Computed values

Compound	System	Theory	Mixing energy relative to isostructural SnBiSbTe<sub>4</sub> and GeBiSbTe<sub>4</sub> sheets [meV/atom]
SnGeBi<sub>2</sub>Sb<sub>2</sub>Te<sub>8</sub>	freestanding sheet	SevenNet-0 (machine-learned potential)	0.288